DFT results

compound & system & theory & remark & result \\
\hline
α-cristobalite SiO2(101) with 4.9 single silanols per nm² & Hf atom (bonded to 4 Cl, and to 2 O of the surface) of intact adsorbed HfCl4, coverage 0.61 per nm² & r²SCAN ΔSCF on r²SCAN+rVV10 geometries & not checked against measurements; less sure for a transition metal in a compound & Hf 4f7/2 binding energy shift relative to Hf bonded to 4 Cl in gas-phase HfCl4 -0.80 eV; initial-state contribution to the Hf 4f7/2 core-level shift relative to Hf bonded to 4 Cl in gas-phase HfCl4 -0.03 eV; electronic relaxation part of the hafnium 4f7/2 XPS shift, referenced to Hf attached to 4 Cl in HfCl4 vapour -0.77 eV \\
hydroxylated monoclinic HfO2(-111) surface (2.3 terminal OH/nm², 2.3 bridging OH/nm²) & Hf atom (in C2H7HfO3; bonded to 3 O, and to 2 O of the surface) of the adsorbed product of the step O-Hf(OMe)3* + H2O → O-Hf(OH)(OMe)2* + MeOH (earlier: Hf(OMe)4 monomer binds at O-H and loses OMe as MeOH), coverage 0.76 per nm² & r²SCAN ΔSCF on r²SCAN+rVV10 geometries & not checked against measurements; the product may have lower forms; less sure for a transition metal in a compound & core-level Hf 4f7/2 binding-energy shift (relative to Hf bonded to 4 O in gaseous Hf(OMe)4) -0.05 eV; initial-state part of the Hf 4f7/2 shift (relative to Hf bonded to 4 O in gaseous Hf(OMe)4) 1.05 eV; final-state (screening) part of the Hf 4f7/2 shift (relative to Hf bonded to 4 O in gaseous Hf(OMe)4) -1.10 eV \\
O-precovered Ru(0001) (0.25 ML, hcp sites, 2×2) & Hf atom (in Cl3Hf; bonded to 3 Cl, and to O and Ru of the surface) of the adsorbed product of the step HfCl4 → HfCl3* + Cl*, coverage 0.99 per nm² & RPBE ΔSCF on r²SCAN+rVV10 geometries & not checked against measurements; the product may have lower forms; less sure for a transition metal in a compound & XPS chemical shift of Hf 4f7/2 vs. Hf bonded to 4 Cl in HfCl4(g) (adsorbate-free surface work function added) -3.41 eV \\
gaseous bis(cyclopentadienyl)dimethylhafnium (HfCp2Me2) & Hf atom (bonded to 12 C), isolated molecule & RPBE ΔSCF on r²SCAN+rVV10 geometries & its lab check passed, but lacked some of these elements; less sure for a transition metal in a compound & Hf 4f7/2 binding energy shift relative to Hf bonded to 4 Cl in gas-phase HfCl4 -3.13 eV \\
β-Si3N4(0001) surface with 6.0 NH2 and 6.0 NH groups per nm² & Hf atom (in C2H10HfN3; bonded to 3 N, and to 3 N of the surface) of the adsorbed product of the step N-Hf(NH2)(NMe2)2* + NH3 → N-Hf(NH2)2(NMe2)* + HNMe2 (earlier: Hf(NMe2)4 binds at N-H and loses NMe2 as HNMe2, then NH3 replaces the grafted group's NMe2 with NH2, releasing HNMe2), coverage 0.67 per nm² & PBEsol ΔSCF on r²SCAN+rVV10 geometries & not checked against measurements; the product may have lower forms; less sure for a transition metal in a compound & Hf 4f7/2 BE shift vs. Hf coordinated by 4 N in a free TDMAH molecule -1.03 eV \\
bare β-Ga2O3(010) & Hf atom (in Cl3Hf; bonded to 3 Cl, and to 2 O of the surface) of the adsorbed product of the step HfCl4 → HfCl3* + Cl*, coverage 0.73 per nm² & HSE06 ΔSCF on r²SCAN+rVV10 geometries & not checked against measurements; the surface is metastable, as it has a lower form; the product may have lower forms; less sure for a transition metal in a compound & Hf 4f7/2 binding energy shift relative to Hf bonded to 4 Cl in gas-phase HfCl4 -1.26 eV \\
silicon (100) surface in the 2×1 reconstruction with one chlorine atom bonded to each dimer atom & Hf atom (bonded to 4 F, and to 2 Cl of the surface) of intact adsorbed HfF4, coverage 0.85 per nm² & PBEsol ΔSCF on r²SCAN+rVV10 geometries & not checked against measurements; at best metastable, as a reacted form is lower; less sure, as electrons probably drifted into a level that the hole pulls down; less sure for a transition metal in a compound & Hf 4f7/2 binding energy shift relative to Hf bonded to 4 F in gas-phase HfF4 -2.34 eV \\
MgO(111) after surface hydroxylation, with 13.1 OH/nm² in bridging positions & Hf atom (in C6H18HfN3; bonded to 3 N, and to 3 O of the surface) of the adsorbed product of the step O-H* + Hf(NMe2)4 → O-Hf(NMe2)3* + HNMe2, coverage 1.09 per nm² & HSE06 ΔSCF on r²SCAN+rVV10 geometries & not checked against measurements; the product may have lower forms; less sure for a transition metal in a compound & Hf 4f7/2 BE shift vs. Hf coordinated by 4 N in a free TDMAH molecule -2.07 eV \\
Si0.5Ge0.5(100)-(2×1), with one H on each dimer atom & Hf atom (in C4H12HfO4; bonded to 4 O, and to Ge of the surface) of reacted Hf(OMe)4 (inserted into a surface Ge-Si bond), coverage 0.82 per nm² & r²SCAN ΔSCF on r²SCAN+rVV10 geometries & not checked against measurements; one random arrangement of the alloy; other products may be lower; less sure for a transition metal in a compound & core-level Hf 4f7/2 binding-energy shift (relative to Hf bonded to 4 O in gaseous Hf(OMe)4) -0.71 eV; initial-state part of the Hf 4f7/2 shift (relative to Hf bonded to 4 O in gaseous Hf(OMe)4) 1.07 eV; final-state (screening) part of the Hf 4f7/2 shift (relative to Hf bonded to 4 O in gaseous Hf(OMe)4) -1.78 eV \\